Calculations on F1 H2 N1 Zn1 (I4mm, tetragonal) with r2SCAN, of the electrons alone, at long wavelengths yield a linear birefringence of 0.044 and an optical index n of 1.534.
With r2SCAN, of the electrons alone, at long wavelengths, we obtain for As2 Si1 Sn1 (P2/m, monoclinic) a linear birefringence of 0.314 and an optical index n of 2.627.
With r2SCAN+U, of the electrons alone, at long wavelengths, we obtain for brannerite-type magnesium metavanadate a linear birefringence of 0.375 and an optical index n of 2.165.
With r2SCANh, of the electrons alone, at long wavelengths, we obtain for YAu8Sc7S16 (Pm) a linear birefringence of 0.374 and an optical index n of 2.763.
Calculations on Ge2 In4 Mg1 N8 Zn1 (Pm, monoclinic) with r2SCANh, of the electrons alone, at long wavelengths yield a linear birefringence of 0.034 and an optical index n of 2.403.
Calculations on Ac1 Ga1 O6 Sr1 Ti1 (F4̄3m, cubic) with PBE0, of the electrons alone, at long wavelengths yield a linear birefringence of 0.000 and an optical index n of 2.112.
With r2SCAN, of the electrons alone, at long wavelengths, we obtain for rhombohedral barium titanium oxide a linear birefringence of 0.109 and an optical index n of 2.290. When BaTiO3 (P4mm) is measured, the size of the birefringence is 0.07 (single crystal). When BaTiO3 (perovskite) is measured, the refractive index is 2.4 (optical).
With HSE06, of the electrons alone, at long wavelengths, we obtain for In1 O3 Pa1 (Pm3̄m, cubic) a linear birefringence of 0.000 and an optical index n of 2.389.
With r2SCAN, of the electrons alone, at long wavelengths, we obtain for F9 Ti1 Tl5 (Pmc2₁, orthorhombic) a linear birefringence of 0.018 and an optical index n of 1.841.
Calculations on Rb4Re2O9 (P1) with r2SCAN0, of the electrons alone, at long wavelengths yield a linear birefringence of 0.038 and an optical index n of 1.573.
Calculations on Cs1 Lu2 O6 Ta1 (C2/m, monoclinic) with r2SCANh, of the electrons alone, at long wavelengths yield a linear birefringence of 0.275 and an optical index n of 1.707.
With HSEsol, of the electrons alone, at long wavelengths, we obtain for Cd1 Mg3 Te8 (R3̄, rhombohedral) a linear birefringence of 0.109 and an optical index n of 3.049.